{"formula": "the gas-phase dissociative ionization e⁻ + Ti(NMe2)(OH) → Ti(OH) + NMe2⁺ + 2 e⁻", "xc": "PBE0-D3(BJ)//ωB97X-D3(BJ)", "remark": "not checked against measurements; a ground state's spin is unsure; the ion is taken intact, though it has a lower isomer", "thermodynamic threshold energy at 0 K [eV]": 12.18}
{"formula": "gas-phase reaction e + W(CO)(PH3) → PH3⁺ + W(CO) + 2e", "xc": "B2GP-PLYP-D3(BJ)//ωB97X-D3(BJ)", "remark": "not checked against measurements; a ground state's spin is unsure", "thermodynamic threshold energy at 0 K [eV]": 11.51}